First-principles data

Calculations on a (10-11)-oriented AlB2-type B₂Sc surface (P6/mmm) (17.1 Å slab) with SevenNet-0 (machine-learned potential) yield a γ_surf of 1.8 J/m^2.
With HISS, we obtain for a neutral missing Pt atom (site 1 of 5) in MoPt₁₄V (P4/mmm) (32-atom supercell) an electronic DOS in a window of about ±0.4 eV centered on the Fermi energy of 0.497 states/eV per atom, a spin polarization near the Fermi level of -32.74 % and a highest spin moment of any atom of 2.033 μ_B.
With rVV10, we obtain for an isolated sheet of Sb₂Se₃ (P2₁/c) (2L) an E_vac − E_CBM of 4.4 eV. When Sb2Se3 (Pnma) is measured, the electron affinity is 4.15 eV.
With r²SCAN, we obtain for a H-for-O substitution (site 1 of 3) in Bi₂O₆S (C2/c) (2.78% H substitution) (remark: doubtful) a highest spin moment of any atom of 0.187 μ_B.
With r²SCAN, we obtain for AlGa₃O₁₀Ti₂ (Cm) a computed electronic band gap of 3.5 eV.
With r2SCAN+D3(BJ), we obtain for a Hf-for-Bi substitution in tetradymite-type Bi₂SeTe₂ (R-3m) (sublattice concentration 1/14) (remark: doubtful) a substitution energy of -1.7 eV.
With LDA, we obtain for InMgNi₂ (P6₃/mmc) a formation energy per atom of -0.2 eV atom⁻¹.
Calculations on a Ge-for-Al substitution in AlCNbW (P-3m1) (sublattice concentration 1/8) with r²SCAN yield a unit-cell parameter a of 3.071 Å, a unit-cell edge length c of 13.56 Å, an average nearest-neighbor distance at the 12-coordinate dopant site of 2.922 Å and a ΔV/V (per-atom volumes) of -0.035 %.
Calculations on the neutral H interstitial in CrI₃ (P-31m) (24-atom supercell) with r2SCAN0 (remark: doubtful) yield a computed widest gap in the density of states around EF of 0.875 eV and a computed energy of the lowest unoccupied state relative to the highest occupied state of 0.875 eV. Experimentally, undoped CrI3 (phase not stated) has a band gap of 1.2 eV (bulk, approximate).
With HSE, we obtain for Zn substituting for Ga (site 1 of 4) in Ga4Al3As6Sb (R3m) (1 in 12) a computed energy of the lowest unoccupied state relative to the highest occupied state of 0.000 eV.
With HSE, we obtain for a (1 0 0)-oriented Cu₂MnS₄Si surface (I-42m) (13.2 Å slab) a net spin moment of 0.6 μB/atom.
Calculations on TaC (P63/mmc) with GGA-PBEsol yield an electronic DOS in a window of about ±0.4 eV centered on the Fermi energy of 0.421 states/eV per atom.
Calculations on a (1 0 0)-oriented NiPPd surface (P4/nmm) (10.7 Å slab) with PBEsol+DMFT yield a largest screened d-shell local moment in the paramagnetic phase of 0.050 μ_B, a largest unscreened (instantaneous) d-shell local moment of 1.004 μ_B and a mass enhancement factor of 1.141.
Calculations on P₁₂Ru₄Y (Im-3) with SevenNet-l3i5 (machine-learned potential) yield a polycrystalline longitudinal sound velocity of 6.557 km/s, a transverse wave speed cT in a polycrystalline solid of 3.070 km/s and a Debye characteristic temperature from elastic data of 412.4 K.
Calculations on Al₄Co₁₀NiPt (Imm2) with EAM (force field) yield a transverse wave speed cT in a polycrystalline solid of 2.345 km/s and a Debye characteristic temperature from elastic data of 340.0 K.
Calculations on a Lu-for-La substitution in La₂O₁₂Y₂Zr₃ (R-3) (sublattice concentration 1/4) with HSE yield a unit-cell parameter a of 5.686 Å, a unit-cell edge length c of 27.01 Å, an average nearest-neighbor distance at the 6-coordinate dopant site of 2.269 Å and a ΔV/V (per-atom volumes) of -1.407 %.
With SevenNet-0 (machine-learned potential), we obtain for B₄C₂Co₃RhY₂ (C222) a formation energy per atom of -0.5 eV atom⁻¹.
Calculations on the (010) surface of AgSnMnTe3 (P21/m) (8.1 Å film) with GGA-PBEsol yield an electronic DOS in a window of about ±0.2 eV centered on the Fermi energy of 0.326 states/eV per atom, a spin polarization near the Fermi level of 97.21 % and a highest spin moment of any atom of 3.756 μ_B.
Calculations on CuGe₂Ni₃Si₂Sr₄ (Fmm2) with LDA (remark: doubtful: it includes the strain energy of another functional's geometry) yield a mixing enthalpy with respect to P4mm Sr₂Ni₂GeSi and P4mm Sr₂Cu₂GeSi of 13.59 meV/atom.
With HSE, we obtain for a (1 0 0)-oriented Mg₃Rh₂Zn₄ surface (C2/m) (8.3 Å slab) (remark: doubtful: it includes the strain energy of another functional's geometry) a γ_surf of 1.4 J/m^2.
With r²SCAN, we obtain for a W-for-Zr substitution (site 1 of 2) in B₂Co₃Zr (R-3m) (sublattice concentration 1/6) a substitution energy of 1.3 eV.
Calculations on a (111) thin film of Ir₃Rh (thickness ≈ 9 Å, Zr substituted for the outermost Rh) with HSE yield a computed electronic band gap of 0.0 eV.
Calculations on a Br-for-Se substitution in S₆Se₂TaW₃ (Pmm2) (sublattice concentration 1/4) with PET-OMat-S (machine-learned potential) (remark: doubtful: it includes the strain energy of another functional's geometry) yield a substitution energy of 0.1 eV.
With HSE, we obtain for CuMg₁₁Y (C2/m) (remark: doubtful) an electronic DOS in a window of about ±0.4 eV centered on the Fermi energy of 0.416 states/eV per atom.